DFT results

HSE run on monoclinic hafnium oxide [P2_1/c], La replacing Hf, net spin 2 μB at charge +1 and 1 μB at charge 0 (remark: the same atoms are lower as another defect; the host itself traps this carrier about as well) finished: transition level above valence band (+1/0) = 0.37 eV, transition level below conduction band (+1/0) = 5.35 eV